formula & symmetry & system & method & remark & result \\
\hline
La$_{4}$PdPt$_{3}$Si$_{4}$ & Cc, No. 9 & - & r2SCAN-L & doubtful: it includes the strain energy of another functional's geometry & energy relative to the C2 order 0.143 meV/atom \\
Zn3AsCl3 & Pm & - & revTPSS & doubtful: it includes the strain energy of another functional's geometry & energy of formation -0.71 eV per atom \\
ZrCo2NiSi5 & P3m1 & - & OFR2 & doubtful: it includes the strain energy of another functional's geometry & energy of formation -0.48 eV per atom \\
FeCo$_{3}$Pt$_{3}$ & Cm, No. 8 & - & DFT-r2SCAN & doubtful: it includes the strain energy of another functional's geometry & energy of formation -0.13 eV per atom \\
SnIn6Te10 & R-3m & - & rVV10 & - & density of states within about 0.4 eV of the Fermi level 0.420 states/eV per atom \\
Ta2NbB4 & Immm & - & PET-OMat-S (machine-learned potential) & - & volume 10.5 Å³ per atom \\
Nb2CrB6 & P6/mmm & - & DFT-PBEsol & - & density of states within about 0.2 eV of the Fermi level 0.336 states/eV per atom; spin polarisation near the Fermi level -2.93 %; largest spin moment on one atom 1.504 μB; magnetocrystalline anisotropy (positive for an easy axis) 0.004 meV/atom; magnetocrystalline anisotropy per volume (positive for an easy axis) 0.078 MJ/m³; orbital moment of the most magnetic element -0.002 μB \\
Ru$_{7}$Rh$_{2}$Ni & P3m1, No. 156 & - & DFT (LDA) & doubtful: it includes the strain energy of another functional's geometry & energy of formation 0.03 eV per atom \\
Mg2Zn2TeS3 & Cm & - & MACE-MPA-0 (machine-learned potential) & - & shear modulus (Hill average) 18.46 GPa; Young's modulus (Hill average) 49.58 GPa; Poisson's ratio (Hill average) 0.343; longitudinal speed of sound in a polycrystal 4.698 km/s; transverse speed of sound in a polycrystal 2.297 km/s; elastic Debye temperature 266.6 K \\
HfZrVS6 & Cm & spins ferromagnetic & DFT (LDA) & - & theoretical band gap 0.00 eV \\
C14Cl8S2 & P21/c & - & SevenNet-l3i5+D3(BJ) (machine-learned potential) & - & shear modulus (Hill average) 5.48 GPa; Young's modulus (Hill average) 14.55 GPa; Poisson's ratio (Hill average) 0.328 \\
V4InAlC2 & P-6m2 & - & PET-OMat-S (machine-learned potential) & - & volume 12.8 Å³ per atom \\
In$_{4}$AlP$_{4}$As & R3m, No. 160 & -1% biaxial strain in the (11-20) plane & PET-OMAD-S+D3(BJ) (machine-learned potential) & - & energy relative to the unstrained cell 1.874 meV/atom; mean in-plane stress, positive in tension -1.275 GPa \\
BaSrRhGe & R3m, No. 160 & -3% biaxial strain in the (0001) plane & DFT-PBEsol & - & volume 32.4 Å³ per atom \\
PbH$_{2}$S$_{2}$ & P$\bar{3}$m1, No. 164 & - & DFT-HSE06 & - & theoretical smallest direct gap 3.319 eV \\
Ti$_{7}$Sn & I4/mmm, No. 139 & - & MACE-MPA-0 (machine-learned potential) & - & elastic constant C44 58.93 GPa; Poisson's ratio (Hill average) 0.361; longitudinal speed of sound in a polycrystal 5.193 km/s; transverse speed of sound in a polycrystal 2.421 km/s; elastic Debye temperature 311.8 K \\
SnSSe & P6$_{3}$mc, No. 186 & +1% biaxial strain in the (0001) plane & r2SCAN+D3(BJ) & - & energy relative to the unstrained cell 2.130 meV/atom; mean in-plane stress, positive in tension 1.405 GPa \\
NbPd$_{3}$Au$_{5}$ & Imm2, No. 44 & - & DFT-r2SCAN & - & theoretical band gap 0.00 eV \\
TiVSn2S8 & P-3m1 & -3.6% biaxial strain in the (0001) plane & HLE17 & - & theoretical band gap 0.00 eV \\
Pb2ZrSnO6 & Pmm2 & +2% biaxial strain in the (001) plane, other dimensions held & DD-RSH-CAM & - & theoretical smallest direct gap 4.531 eV \\
Co2NiMoO6 & R3 & - & EV93 & - & largest spin moment on one atom 2.056 μB \\
NbAu$_{2}$Zn & Fm$\bar{3}$m, No. 225 & - & RPA@r2SCAN & - & energy of formation -0.07 eV per atom \\
La$_{12}$PdAuIn$_{4}$ & P$\bar{6}$2m, No. 189 & -1.5% biaxial strain in the (0001) plane & DFT-r2SCAN & - & density of states within about 0.4 eV of the Fermi level 1.178 states/eV per atom; mean in-plane stress, positive in tension -0.720 GPa \\
UMn$_{2}$Sn$_{2}$ & I4/mmm, No. 139 & - & DFT-PBEsol & not the ground state & energy of formation 0.31 eV per atom \\